Within r2SCAN+SOC, an Ir3Zn7(110) slab in C2/m, no. 12 (14.7 Å film) (remark: doubtful: it includes the strain energy of another functional's geometry) is found to have a surface energy of 1.65 J m-2.

The (101) surface of Zr4CoPt in P4/mcc (4.1 Å film) was studied in HSE06 (remark: doubtful: it includes the strain energy of another functional's geometry), where its surface energy equals 1.77 J m-2.

A (101)-oriented surface of CuAlSe2 (copper aluminum diselenide) in P42/m, no. 84 (16.7 Å film) was studied in PBEsol, where its surface energy equals 0.40 J m-2.

Within HSE06, a Pd4Cu3Ga2(10-10) slab in P-3m1, no. 164 (10.9 Å film) (remark: doubtful: it includes the strain energy of another functional's geometry) is found to have a surface energy of 1.55 J m-2.

a V2TiO5(001) slab in Cmcm, no. 63 (4.9 Å film) was studied in PBEsol, where its surface energy equals 1.29 J m-2.

a Rb2KOCl(110) slab in Cmcm, no. 63 (11.8 Å film) was studied in PET-OMAD-S (machine-learned potential), where its surface energy equals 0.25 J m-2.

Within HSE06, a BeCd3Te4(100) slab in I-42m, no. 121 (12.5 Å film) is found to have a surface energy of 0.69 J m-2.

a MgBiO3(11-20) slab in R-3, no. 148 (5.6 Å film) was studied in HISS+SOC (remark: doubtful: it includes the strain energy of another functional's geometry), where its surface energy equals 0.40 J m-2.